Calculated properties

indium gallium oxide (amorphous, 2 In per 1 Ga), In atom (bonded to 5 O; 3.61 Å from the defect) at an O vacancy holding one H (charge -1; as H on metal; the missing O was bonded to 2 In and 1 Ga; nearest metals Ga at 1.9 Å, In at 2.2 Å, In at 2.3 Å, In at 3.0 Å and In at 3.6 Å) | r2SCAN (remark: not checked against measurements; a learned potential made the glass; it may ionize in a larger cell; metals trap two of the electrons, and in HSE06 such forms are almost never as stable as charge +1; includes a lasting rearrangement of the glass; without the cell's charged background, about 0.2 eV higher per unit of positive charge; with the core hole its sign may differ) | In 1s binding energy shift in the initial-state approximation, relative to the In mean in the pristine film -0.28 eV | In 1s binding energy shift without final-state effects, relative to the same atom in the absence of the defect 0.10 eV
3-atom platinum nucleus on the clean InP(110) surface, lowest-energy isomer located, incl. any surface reaction | PBEsol (remark: the same calculation in r2SCAN+rVV10 missed its lab check; may include a change of the surface itself; an atom lies within the surface; it reacts with the surface, and a lower structure may well be missing; the program warned about an electronic state) | energy released per atom on forming the adsorbed cluster from free gas-phase atoms (positive if exothermic) 6.68 eV